DFT results

| crystal | space group | system | functional | filled surface states above valence top [eV] | empty surface states below conduction bottom [eV] | tensile surface stress averaged over directions [N/m] |
|---|---|---|---|---|---|---|
| rhombohedral Rb₃Au₃Sb₂ | #166 | (011̄5) slab, top layer a half layer of Au, then Sb | r²SCAN+rVV10 | 0.30 | 0.78 | -0.1 |
| monoclinic CaWF₅ | #15 | (112̄) slab, top layer 2 F, then F | r²SCAN+U | 0.65 | 0.72 | 1.1 |